First-principles data

CuBeF4 (No. 15) by r2SCAN+U => elastic shear modulus 28 GPa, Young modulus 70 GPa
Ge3Te2Cl6 (No. 2) by r2SCAN+rVV10 => enthalpy of formation -0.77 eV per atom
Ga2AlP3 (Pmma), (100) surface by r2SCAN => E_vac − E_VBM 5.22 eV
LaY3Rh3PtSbTe3 (No. 160) by derived from AMSET without the carriers' screening of phonons (r2SCAN's bands fitted to HSE06's, with spin-orbit coupling), and from the phonons' Boltzmann equation (r2SCAN+rVV10) => peak p-type ZT at 600 K with the lattice thermal conductivity scaled from 300 K 0.82